Calculated properties

Compound, Space group, System, Theory, Remark, Result
a-InGaZnO₄ model prepared by cooling at 270 K/ps, -, "Ga atom (neighbours O at 1.87, 1.87 and 1.91 Å; H at 1.51 Å; nearest metal In at 2.96 Å; 1.51 Å from the defect) at an O vacancy with one H 4.0 Å away (charge -1; as H on metal; the missing O was bonded to 2 In and 1 Ga; the metals nearest to the vacant site are Zn at 1.7 Å, In at 2.0 Å, In at 2.5 Å, Zn at 3.0 Å and Ga at 3.5 Å)", HSE06 on r²SCAN geometries, "such values missed their lab check; a learned potential made the glass; it may ionize in a larger cell; metals trap two of the electrons, and in HSE06 such forms are almost never as stable as charge +1", ⁷¹Ga QCC (C_Q) -39.9 MHz; quadrupolar asymmetry parameter η_Q 0.34
amorphous In-Zn oxide (In:Zn = 5:1), -, "O atom (bonded to 4 In; 3.23 Å from the defect) at an O vacancy (charge +2; the missing O was bonded to 3 In; nearest metals In at 2.3 Å, In at 2.5 Å, In at 3.0 Å, In at 3.6 Å and In at 3.7 Å)", LAK on r²SCAN geometries, such values missed their lab check; a learned potential made the glass; includes a lasting rearrangement of the glass, ¹⁷O NMR quadrupolar coupling parameter C_Q 1.73 MHz
the reaction Mo(CH3NCH2)* → Mo* + CH3NCH2* on Si-terminated Mo5Si3(110), -, -, harmonic transition-state theory on r²SCAN+rVV10//rev-vdW-DF2, the same calculation in rev-vdW-DF2 missed its lab check on barriers, "log10 of the forward rate constant in s⁻¹ at 200 °C -3.7; log10 of the forward rate constant in s⁻¹ at 300 °C -0.8; log10 of the forward rate constant in s⁻¹ at 400 °C 1.3; 300 °C reverse rate constant per site at unit coverages, log10(k/s⁻¹) -0.5"
free-standing (1̄11) slab of monoclinic (P21/c) Hf₀.₅Zr₀.₅O₂ with 6 cation layers, -, "Hf/Zr alternating plane by plane, clean surfaces, 1 substitutional Be at Hf sites with 1 O vacancy in a 44 Å² lateral cell, dopants in the surface cation layer", LDA on r²SCAN+rVV10 geometries, the same calculation in r2SCAN+rVV10 missed its lab check, "E(Be at site) − E(Be at mid-film), negative if favorable -2.067 eV per Be"
amorphous Ga-Zn-O with Ga:Zn = 5:1, -, "O atom (bonded to 3 Ga; 2.86 Å from the defect) at interstitial H (charge -1; as H on metal; nearest metals Ga at 1.5 Å, Zn at 2.2 Å, Ga at 2.7 Å, Ga at 3.0 Å and Ga at 3.3 Å)", LAK on r²SCAN geometries, such values missed their lab check; a learned potential made the glass; usually not the lowest form at this charge; includes a lasting rearrangement of the glass, ¹⁷O NMR quadrupolar coupling parameter C_Q 6.03 MHz
Si–Si bond scission by NH₂O⁻ in water for the silicon model cluster SiH(SiH₃)F–SiH₃, -, "associative pathway, 3 additional explicit waters, etchant concentration 1 mol/L", ωB97M-V/SMD//B3LYP-D4, "this method missed its lab check; no saddle was found, so a constrained structure stands in for it", "electronic energy of the Si–O bond-forming first transition state with respect to the separated reactants -22.1 kJ/mol; ΔE‡_elec (separated reactants → TS2, Si–Si bond rupture) -49.6 kJ/mol"
diamond (C), -, "N substitutional adjacent to an Al substitutional, charge state -2, Cs symmetry", RPBE at r²SCAN's lattice, -, "mean bond length d_N–C from the defect N to its 2 nearest C atoms (96-atom host supercell, 1×1×1 k-mesh) 1.357 Å"
TiC, Fm-3m, "dissolved Ge, rich limits set by the pure elements or spontaneous vacancies, ignoring other compounds", r2SCAN meta-GGA, not checked against measurements, "Q_int (equilibrium, Ti-rich, from the most stable site) 7.01 eV; Q_int (equilibrium, C-rich, from the most stable site) 6.21 eV"
gaseous AlH3(thf), -, name: trihydrido(tetrahydrofuran)aluminium, G0W0@ωB97X-D3(BJ)//ωB97X-D3(BJ), not checked against measurements, "E_B of occupied level 14 (numbered from the HOMO, degenerate levels grouped) 24.9 eV; E_B of occupied level 15 (numbered from the HOMO, degenerate levels grouped) 26.0 eV; E_B of occupied level 16 (numbered from the HOMO, degenerate levels grouped) 33.6 eV"
B_Si + H near the SiO₂/Si(001) interface (model 3), -, 7.7 Å on the silicon side of interface no. 1, TASK, one site in one model; shallow levels aren't counted, most stable charge state over the full Si bandgap 0.00 e
amorphous Ga-Zn-O with Ga:Zn = 2:1, -, "Ga atom (bonded to 4 O; 2.42 Å from the defect) at an O vacancy holding two H (charge +2; as one H on metal and a hydroxyl; the missing O was bonded to 2 Ga and 2 Zn; nearest metals Ga at 1.9 Å, Zn at 1.9 Å, Ga at 2.4 Å, Zn at 2.5 Å and Zn at 3.3 Å)", r2SCAN meta-GGA, "not checked against measurements; a learned potential made the glass; without the cell's charged background, about 0.2 eV higher per unit of positive charge; with the core hole its sign may differ", "Ga 1s binding energy shift in the initial-state approximation, relative to the Ga mean in the pristine film 0.49 eV; initial-state Ga 1s core-level binding energy shift relative to the same atom in the defect-free structure 0.36 eV"
the reaction Co(iPr-amd)2* + H* → Co(iPr-amd)* + HiPr-amd* on Si-terminated CoSi2(111), -, "HiPr-amd: N,N'-diisopropylacetamidine, iPr-amd: N,N'-diisopropylacetamidinate", harmonic transition-state theory on rev-vdW-DF2, "this method missed its lab check on barriers; the saddle is only one stage's, and another may be higher; DFT didn't follow the whole path", "200 °C forward rate constant per site at unit coverages, log10(k/s⁻¹) 0.6; 300 °C forward rate constant per site at unit coverages, log10(k/s⁻¹) 2.4; 400 °C forward rate constant per site at unit coverages, log10(k/s⁻¹) 3.8"